Computed values

Compound  Symmetry  System  Method  Remark  Work function [eV]
MoCS  Cmc21  (010) surface, 20.2 Å film  DFT-r2SCAN  -  4.83
HfVS₂Se₂  -  Sb(Se) (next to 2 Hf and 1 V) in a sheet, 1 in 12  DFT-PBEsol  doubtful  5.42
TiMo₈  C2/m  (010)-oriented surface, 4.4 Å film  DFT-PBEsol  -  4.52
RhPt₂  I4₁/amd  (001)-oriented surface, 5.8 Å film  DFT-PBEsol  -  5.54
Nb2Cu  -  (001) film, about 9 Å thick, with Zr for the outermost Nb  DFT-r2SCAN  -  3.97
YPd₂Zn₄  P4₂/mnm  (100)-oriented surface, 11.0 Å film  DFT-HSE06  -  4.02
MgHf₂Ni₂  P4/mbm  (100)-oriented surface, 3.6 Å film  r2SCAN+rVV10  -  3.65
Rb₃Bi  -  (110) film, about 10 Å thick  PBEsol+D3(BJ)  -  2.62
W₂Si₃Ge  Amm2  (010)-oriented surface, 9.1 Å film  optB88-vdW  -  4.58
V3N2  R-3c  (0001) surface, 7.1 Å film  DFT-PBEsol  -  5.24
Hf₃Ti₂Se₈Te₂  -  Cl(Se) (site 1 of 8) in a sheet, 1 in 16  DFT-r2SCAN  -  5.10
Ca₄PdIn  C2/c  (010)-oriented surface, 13.8 Å film  DFT-HSE06  -  2.99
Sc₂SbTe  P6₃/mmc  (112̄0)-oriented surface, 6.1 Å film  HSE12s  -  3.76
WSi₂C₃  -  (010) film, about 14 Å thick (on the ordered crystal's own axes)  vdW-DF3-opt1  -  5.39
CaAu₂AgZn₂  P3̄m1  (112̄0)-oriented surface, 8.9 Å film  DFT (LDA)  -  3.79
AuAl  P4/nmm  (100)-oriented surface, 10.6 Å film  DFT-r2SCAN  -  4.57
Ti₃VAl₂N₂  P3m1  (112̄0)-oriented surface, 4.4 Å film  DFT (LDA)  -  3.83
platinum digermanide  -  (110) film, about 11 Å thick, with Ni for the outermost Pt  DFT-r2SCAN  -  4.75
Sc₃C  R3̄m  (112̄0)-oriented surface, 6.5 Å film  DFT-HSE06  -  2.93
NiCuAl₂  P4/mmm  (110)-oriented surface, 8.2 Å film  SCAN+rVV10  -  4.81
Ag₄CuIn  P3m1  (112̄0)-oriented surface, 7.3 Å film  AM05  -  3.99
HfAu₂Al  P6₃/mmc  (101̄0)-oriented surface, 11.4 Å film  r2SCAN+SOC  -  4.24
CoPdNi2  P4/mmm  (110) surface, 5.4 Å film  DFT-r2SCAN  -  4.76
Sc₂Pd₃Au₄  C2/m  (001)-oriented surface, 8.0 Å film  BLYP  -  4.33